pristine W(110), P atom (in HP; bonded to H, and to 4 W of the surface) of reacted PH3 (split into HP (on W) and 2 × H (on W)), coverage 0.88 × 10¹⁴ cm⁻² by r2SCAN+rVV10 (remark: other products may be lower) => bond length P-H 1.42 Å, shortest bond length P-W (to the surface) 2.38 Å, longest bond length P-W (to the surface) 2.74 Å, height above the adsorbate-free surface's top heavy atom 1.7 Å
bare m-HfO2(-111) surface, P atom (bonded to 3 H, and to Hf of the surface) of intact adsorbed PH3, coverage 0.76 × 10¹⁴ cm⁻² by r2SCAN+rVV10 => bond length P-H 1.41 Å, bond length P-Hf (to the surface) 2.83 Å, height above the adsorbate-free surface's top heavy atom 1.7 Å
hafnon (hafnium(IV) silicate), H_{i}–P_{Si} center, charge state 0, Cs symmetry by PBEsol at r2SCAN's lattice => bond length P-H (at the defect) 1.410 Å
α-quartz silicon(IV) oxide in P3_221, H_{i}–P_{Si} center, charge state 0, C1 symmetry by HSE06 at r2SCAN's lattice => bond length P-H (at the defect) 1.402 Å